| Crystal | Symmetry | Method | Calculated band-gap energy [eV] |
|---|---|---|---|
| Mo2HfSe8 | No. 164 | HSE06+D3 | 0.7 |